With PBE0-D3(BJ)/SMD//B3LYP-D4, we obtain for the formation of B(OH)2(ONH2) and Si(OH)4 from NH2OH and Si(OH)3(OB(OH)2) in an aqueous medium (in pure water, 1 M undissociated molecules, continuum solvation only) (remark: checked against only a few measurements) a reaction free energy at 25 °C of -4.9 kJ mol⁻¹. With r2SCAN-D4/SMD//B3LYP-D4, we obtain for NH3 + Zn(OH)(OZn(OH)(H2O)2)(H2O)2 → Zn(OH)(NH2)(H2O)2 + Zn(OH)2(H2O)2 in aqueous solution (in pure water, 1 M undissociated molecules, continuum solvation only) (remark: checked against only a few measurements) a reaction free energy at 25 °C of 33.0 kJ mol⁻¹.